Computed values

- Y₂Pt₃Cu (space group P6₃/mmc), Ta_{Y} defect, 1/12 substitution: HSE06 electronic density of states near the Fermi level (within about 0.4 eV) 0.366 states/eV per atom
- Sr₂Zn₇In (space group P-4m2): PBEsol electronic density of states near the Fermi level (within about 0.4 eV) 0.479 states/eV per atom
- Ta₃Nb₄C₃N₄ (space group P3m1): PBEsol electronic density of states near the Fermi level (within about 0.4 eV) 0.450 states/eV per atom
- Ni₃Cu (space group Pmm2), Co_{Ni} defect (site 1 of 3), 1/24 substitution: PBEsol electronic density of states near the Fermi level (within about 0.4 eV) 1.439 states/eV per atom, spin polarisation in the vicinity of the Fermi level -55.12 %, total magnetization of the cell 13.27 Bohr magnetons, highest spin magnetic moment among all atomic sites 1.761 Bohr magnetons
- PdCu₅Zn₆ (space group Cmmm), neutral V_{Cu} defect (site 2 of 3), supercell of 36 atoms: r2SCAN electronic density of states near the Fermi level (within about 0.4 eV) 0.282 states/eV per atom
- Mo3Ir (space group Pm-3n), Li substituting for Ir, 1 in 8: vdW-DF electronic density of states near the Fermi level (within about 0.4 eV) 1.027 states/eV per atom
- Hf₄NbW₃C₆ (space group P1): PBEsol electronic density of states near the Fermi level (within about 0.4 eV) 0.367 states/eV per atom, Hf₂W₂C₃–Hf₂Nb₂C₃ mixing energy (C2/m endmembers as reference) -1.163 meV/atom
- Ti₆IrPd (space group Pm-3): OFR2 electronic density of states near the Fermi level (within about 0.4 eV) 1.356 states/eV per atom
- NbS (space group P-3m1), vanadium at the niobium position, 1/18 substitution: HSE06 electronic density of states near the Fermi level (within about 0.4 eV) 0.503 states/eV per atom
- hexagonal WC (space group P-6m2): MN12-L electronic density of states near the Fermi level (within about 0.4 eV) 0.123 states/eV per atom
- Mn₂FeCoN₄ (space group I-4), Mg_{Mn} defect (site 1 of 2), 1/8 substitution: HSE06 electronic density of states near the Fermi level (within about 0.4 eV) 0.312 states/eV per atom
- InAl₃B₄As₈ (space group Cm), C_{As} defect (site 7 of 8), 1/24 substitution: MS-PBEl electronic density of states near the Fermi level (within about 0.4 eV) 0.085 states/eV per atom
- Ti₃AgS₆ (space group P-31c), neutral Tiᵢ defect, supercell of 40 atoms: r2SCAN electronic density of states near the Fermi level (within about 0.4 eV) 0.566 states/eV per atom
- CaMo₂Ge₂C (space group P4/mmm), neutral Ca_{Mo} defect, supercell of 24 atoms: HSE06 electronic density of states near the Fermi level (within about 0.4 eV) 0.303 states/eV per atom
- Ru₃GeSi₂ (space group P4/mmm), neutral V_{Ru} defect (14-fold site), supercell of 24 atoms: PBEsol electronic density of states near the Fermi level (within about 0.4 eV) 0.279 states/eV per atom
- Ca₂Pt₂Ge (space group Fdd2), neutral V_{Ge} defect, supercell of 30 atoms: HSE12 electronic density of states near the Fermi level (within about 0.4 eV) 0.262 states/eV per atom
- Hf₃NbAl₂C₂ (space group P3m1), neutral Cᵢ defect, supercell of 32 atoms: HSE06 electronic density of states near the Fermi level (within about 0.4 eV) 0.290 states/eV per atom
- Nb3Mo5CN7 (space group Pm), neutral Nb-on-Mo antisite (site 1 of 5), 32-atom cell: r²SCAN+SOC electronic density of states near the Fermi level (within about 0.4 eV) 0.277 states/eV per atom
- LiCu3MnSe4 (space group P-43m), neutral Mn vacancy, 36-atom cell: LDA electronic density of states near the Fermi level (within about 0.4 eV) 0.592 states/eV per atom, spin polarisation in the vicinity of the Fermi level 38.11 %, total magnetization of the cell 7.717 Bohr magnetons, highest spin magnetic moment among all atomic sites 2.749 Bohr magnetons
- Pd₃S (space group Cmcm): HSEsol electronic density of states near the Fermi level (within about 0.4 eV) 0.284 states/eV per atom
- ZrSnTe₄ (space group Imma), neutral V_{Te} defect (next to 2 Sn and 1 Zr), supercell of 24 atoms: PBEsol electronic density of states near the Fermi level (within about 0.4 eV) 0.434 states/eV per atom
- 2H-NbS₂ (space group P6₃/mmc): optB86b-vdW electronic density of states near the Fermi level (within about 0.4 eV) 0.731 states/eV per atom
- Sr₂Ag₃AlSn₄ (space group P-4m2), neutral Al_{Sn} defect (site 3 of 3), supercell of 30 atoms: HSE06 electronic density of states near the Fermi level (within about 0.4 eV) 0.243 states/eV per atom
- LaIrSiN (space group P4/nmm), Sb_{Si} defect, 1/8 substitution: vdW-DF electronic density of states near the Fermi level (within about 0.4 eV) 0.312 states/eV per atom